cubic sodium hexafluoroarsenate(V), at the lattice parameters of NaPF<sub>6</sub> / DFT-PBEsol (remark: doubtful) / hole mass (harmonic mean over directions) 4.370 m_e
Na2CO3 (C2/m), +3% uniaxial strain along [001] / DFT-PBEsol (remark: doubtful) / hole mass (harmonic mean over directions) 2.817 m_e
CdZn<sub>4</sub>S<sub>5</sub> (I-4m2) / DFT-PBE / hole mass (harmonic mean over directions) 0.361 m_e
rutile TiO2 (P42/mnm), +4.5% shear strain between [001] and [100] / rev-vdW-DF2 / hole mass (harmonic mean over directions) 3.066 m_e / energy relative to the unstrained cell 7.698 meV/atom / shear stress 5.235 GPa [experiment: unstrained TiO2 (anatase, I41/amd): hole mass 0.8 m_e]
silver plumbite (C2/c), (001) in-plane biaxial strain of -3% / DFT-PBE (remark: doubtful) / hole mass (harmonic mean over directions) 1.034 m_e
GeSi<sub>2</sub>N<sub>4</sub> (Cc), (001) in-plane biaxial strain of -1% / DFT-PBEsol (remark: doubtful) / hole mass (harmonic mean over directions) 1.314 m_e / energy relative to the unstrained cell 3.769 meV/atom
h-boron nitride, (0001) in-plane biaxial strain of -1% / DFT-PBE (remark: doubtful) / hole mass (harmonic mean over directions) 1.054 m_e
NaAgH<sub>2</sub>O<sub>2</sub> (P2<sub>1</sub>2<sub>1</sub>2) / DFT-PBE (remark: doubtful) / hole mass (harmonic mean over directions) 1.650 m_e
caesium hexafluorohafnate (Fm-3m), at a pressure of 5 GPa / DFT-PBEsol / hole mass (harmonic mean over directions) 3.270 m_e
Ga<sub>3</sub>B<sub>2</sub>N<sub>5</sub> (I-4m2), +3% [001]/[110] shear strain / DFT-r2SCAN / hole mass (harmonic mean over directions) 0.516 m_e / energy relative to the unstrained cell 4.719 meV/atom / shear stress 5.588 GPa
Zn<sub>4</sub>Te<sub>3</sub>S (P-43m) / rSCAN / hole mass (harmonic mean over directions) 0.253 m_e
Sn<sub>3</sub>GeSe<sub>4</sub> (Pm), (001) in-plane biaxial strain of -0.5% / rev-vdW-DF2 / hole mass (harmonic mean over directions) 0.224 m_e / energy relative to the unstrained cell 0.413 meV/atom / mean in-plane stress, positive in tension -0.434 GPa